Calculated properties

## a single Co adatom on Al(111)
RPBE results
remark: the same calculation in r2SCAN+rVV10 missed its lab check on barriers; the adatom is metastable, as it's lower once it enters or rearranges the surface; functionals disagree on its spin
activation barrier for atomic exchange between the adatom and the surface layer: 0.131 eV

## formation of Ir(CH3C(O)CHC(CH2)O)(acac)2* + OH* from Ir(acac)3* + O* over Ir(100), acac: acetylacetonate
r2SCAN+rVV10//rev-vdW-DF2 results
remark: this method puts whole depositions too far uphill
ΔE_rxn (species adsorbed separately): -2.07 eV

## adsorbate-free cubic-phase TaN(100) with structural distortion, intact adsorbed CO2, coverage 0.65 per nm²
r2SCAN on r2SCAN+rVV10 geometries results
remark: the thin slab distorts; the surface is metastable, as it has a lower form; a bond of the surface opens
surface work function in the presence of the adsorbate: 3.87 eV

## amorphous In-Ga-Zn oxide (In:Ga:Zn = 2:1:2), Ga atom (bonded to 4 O; 3.76 Å from the defect) at interstitial H (charge +1; as a hydroxyl; nearest metals In at 2.5 Å, In at 2.5 Å, In at 2.7 Å, Zn at 3.0 Å and In at 3.3 Å)
r²SCAN results
remark: not checked against measurements; a learned potential made the glass; without the cell's charged background, about 0.2 eV higher per unit of positive charge; with the core hole its sign may differ
initial-state Ga 1s core-level binding energy shift relative to the Ga average in the defect-free film: -0.13 eV
Ga 1s binding energy shift in the initial-state approximation, relative to the same atom without the defect: -0.04 eV

## P42/nmc tetragonal Hf0.75Zr0.25O2 containing 3.12% silicon on the metal sites, stress-free, one quasi-random Hf23Zr8SiO64 cell
r²SCAN results
remark: not checked against measurements; the tetragonal cell is distorted, and is tetragonal only on average
min(apc, bpc, cpc): 5.062 Å
median of the three pseudocubic lattice parameters: 5.083 Å
length of the longest pseudocubic cell edge: 5.224 Å

## dissociation of surface-bound cyclo[C(CHCH2)CHCHCHCH] into cyclo[C(CHCH2)CCHCHCH]* and H* on NiAl(100) terminated by Al
harmonic transition-state theory on RPBE//rev-vdW-DF2 results
log10(kf/s⁻¹) at 200 °C: -6.3
log10(kf/s⁻¹) at 300 °C: -2.9
log10(kf/s⁻¹) at 400 °C: -0.5
log10 kb (s⁻¹ per site, unit coverages) at 300 °C: -1.8

## zinc-blende ZnS (F-43m), Na on Zn's site next to a vacancy of S, charge -1, atom: Zn with 3 S at 2.36 to 2.45 Å, 2 Zn at 3.00 Å and 1 Na at 3.15 Å, 1.9 Å from the defect
r2SCAN ΔSCF results
remark: such values missed their lab check, which had only other elements
Zn 2p core-level shift relative to the perfect crystal: -0.25 eV
initial-state contribution to the Zn 2p core-level shift relative to the perfect crystal: -0.09 eV
final-state contribution to the Zn 2p core-level shift relative to the perfect crystal: -0.16 eV

## gallium zinc oxide (amorphous, 1 Ga per 5 Zn), O atom (bonded to 2 Ga and 1 Zn; 3.98 Å from the defect) at interstitial H (charge -1; as H on metal; nearest metals Zn at 1.7 Å, Zn at 1.8 Å, Zn at 2.9 Å, Zn at 3.0 Å and Ga at 3.1 Å)
r²SCAN results
remark: not checked against measurements; a learned potential made the glass; usually not the lowest form at this charge; without the cell's charged background, about 0.2 eV higher per unit of positive charge; with the core hole its sign may differ
initial-state O 1s core-level binding energy shift relative to the O average in the defect-free film: 0.34 eV
O 1s binding energy shift in the initial-state approximation, relative to the same atom without the defect: -0.05 eV

## Mo3Si (Pm-3n), P(i) diffusion
PBEsol on rescaled r2SCAN geometries results
remark: not checked against measurements
migration barrier for 3D diffusion without ZPE correction: 0.13 eV
3D diffusion barrier with r2SCAN zero-point correction: 0.11 eV

## ligand redistribution Co(CH2CHCH2)(CO)3(g) + Al(C2H5)3(g) → Co(C2H5)(CO)3(g) + Al(CH2CHCH2)(C2H5)2(g)
ωB97M-V//ωB97X-D3(BJ) results
remark: not checked against measurements; a lower saddle may exist
298 K enthalpy of the transition structure for elementary step 2 of 2 on the singlet PES relative to infinitely separated reactants: 46.1 kJ/mol

## bare, unpassivated (100) TiN, surface Ti atom (bonded to H and 5 N; 0.1 Å above the adsorbate-free surface's top heavy atom) beside the adsorbed product of the step SiH4 → SiH3* + H*, coverage 0.86 per nm²
r2SCAN on r2SCAN+rVV10 geometries results
remark: the program warned about the relaxation's electronic state; the product may have lower forms
Bader atomic charge q(Ti) in the electronic ground state: 1.89 e
Bader charge on Ti in the core-hole state, including the charge of the hole: 1.50 e

## baddeleyite (ZrO2), complex formed by zirconium-site silicon and an oxygen interstitial (Si(Zr)–O(i)), charge -2, at a 3-fold site of O, C1 symmetry, local vibrational mode: the 3rd highest of 3
r²SCAN results
remark: its lab check passed, but had no case like this; may lie within the host's longitudinal optical band
ω_harm: 844 cm⁻¹
harmonic vibrational frequency (72-site supercell, single k-point): 856 cm⁻¹
harmonic LVM frequency ω with ³⁰Si instead of ²⁸Si as the defect Si atom: 837 cm⁻¹

## chlorinated α-Al2O3(0001), with 5.1 terminal Cl and 5.1 bridging OH per nm², O atom (in C9H21O3Ti; bonded to C and Ti, and to Al of the surface; one of 2 alike) of the adsorbed product of the step O-H* + Ti(OiPr)4 → O-Ti(OiPr)3* + iPrOH, coverage 0.73 per nm²
r2SCAN+rVV10 results
remark: the product may have lower forms
oxygen–carbon bond length: 1.47 Å
oxygen–titanium bond length: 1.95 Å
distance from adsorbate O to the bonded surface Al atom: 1.92 Å
height above the topmost non-hydrogen atom of the adsorbate-free surface: -0.6 Å

## elementary step CH3C(CH)O* → CH3CCH* + O* at the Co/Si-terminated (110) surface of CoSi2
r2SCAN+rVV10//rev-vdW-DF2 results
remark: not checked against measurements
ΔE_rxn (species adsorbed separately): -1.17 eV

## gaseous SnMe3(SiMe3), name: trimethyl(trimethylsilyl)tin
binary-encounter-Bethe (BEB) theory on G0W0 levels//ωB97X-D3(BJ) results
remark: this method missed its lab check
maximum total ionisation cross section by electron impact: 28.0 Å²

## Si at the coincidence interface of Ir(111) with Al-terminated α-Al2O3(0001), most stable site, one solute atom per 0.77 nm², matched at 3:1 surface cells, rotated by 30°, Al2O3 strained by -1.1% and -1.1%
r²SCAN results
remark: an idealized interface, with no sites tried inside the Al2O3
nearest O neighbour distance from the Si solute: 1.76 Å
nearest Ir neighbour distance from the Si solute: 2.40 Å
Bader charge on the Si solute atom: 2.55 e
Voronoi volume of the Si solute: 9.3 Å³